Formula, Case, Theory, Remark, Result
"TiN (100), bare", "reaction Ru(tmm)(CO)3 → Ru(tmm)(CO)2* + CO* (Ru(tmm)(CO)3 = tricarbonyl(trimethylenemethane)ruthenium) at a full inhibitor layer of CF3C2H4SH (bound by CF3C2H4SH → C3H4SF3* + ½ H2; 5.6 per nm²), less one molecule per cell,, 1.78 nm² cell, gas at 10 Pa", transition-state theory on optB88-vdW//r2SCAN+rVV10, "not checked against measurements; a structure isn't fully relaxed; from a constrained structure, not a true saddle; its electronic state is in doubt; with estimated vibrations", Arrhenius activation energy referenced to the adsorbed state at 250 °C 3.19 eV; decadic logarithm of the rate coefficient in s⁻¹ for reaction out of the adsorbed state at 250 °C -19.5
bare Ru(0001), "reaction Hf(NMe2)4 → C8H23HfN4* + H* (by C-H scission; Hf(NMe2)4 = tetrakis(dimethylamido)hafnium) at a full inhibitor layer of CF3C2H4SH (bound by CF3C2H4SH → C3H4SF3* + ½ H2; 5.7 per nm²), 1.57 nm² cell, gas at 10 Pa", transition-state theory on r2SCAN+rVV10, "not checked against measurements; a surface atom is drawn up, over an unknown barrier; from a constrained structure, not a true saddle; with estimated vibrations", Arrhenius activation energy referenced to the adsorbed state at 250 °C 5.06 eV; log10(A / s⁻¹) for the reaction from the adsorbed state at 250 °C 8.6; decadic logarithm of the rate coefficient in s⁻¹ for reaction out of the adsorbed state at 250 °C -40.1; log10 of the reaction probability at 250 °C -55.2
surface-hydroxylated (-111)-oriented monoclinic HfO2 carrying 2.3 terminally bound and 2.3 bridged OH per nm², "reaction O-[C3H9Si]* + Ru(EtCp)2 → O-Ru(EtCp)* + [C3H9Si]EtCp (Ru(EtCp)2 = bis(ethylcyclopentadienyl)ruthenium) at a full inhibitor layer of (dimethylamino)trimethylsilane (bound by SiMe3(NMe2) + H* → SiC3H9* + C2H7N; 3.1 per nm²), 1.31 nm² cell, gas at 10 Pa", transition-state theory on optB88-vdW//r2SCAN+rVV10, "not checked against measurements; crowded by its periodic images; from a constrained structure, not a true saddle; with estimated vibrations", Arrhenius activation energy referenced to the adsorbed state at 250 °C 5.91 eV; decadic logarithm of the rate coefficient in s⁻¹ for reaction out of the adsorbed state at 250 °C -43.8
bare (110) face of tungsten, "reaction HfCp(NMe2)3 → C11H22HfN3* + H* (by C-H scission; HfCp(NMe2)3 = (cyclopentadienyl)tris(dimethylamido)hafnium) at a full inhibitor layer of butanethiol (bound by BuSH → C4H9S* + ½ H2; 6.1 per nm²), less one molecule per cell,, 1.48 nm² cell, gas at 10 Pa", transition-state theory on r2SCAN+rVV10, "not checked against measurements; from a constrained structure, not a true saddle; the reference layer relaxed to a lower form; with estimated vibrations", Arrhenius activation energy referenced to the adsorbed state at 250 °C 4.84 eV; log10(A / s⁻¹) for the reaction from the adsorbed state at 250 °C 8.2; decadic logarithm of the rate coefficient in s⁻¹ for reaction out of the adsorbed state at 250 °C -38.5; log10 of the reaction probability at 250 °C -52.5